Calculated properties

According to SG4, orthorhombic calcium tin fluoride (Ca₃SnF₂) (#63) (at p = 1 GPa) (remark: doubtful) has an electron effective mass of 0.44 m0.